Calculated properties

Formula  System  Theory  Energy of cleavage [J/m^2]
1T-TiSSe  nanosheet, 3-layer stack  r2SCAN+D3(BJ)  0.43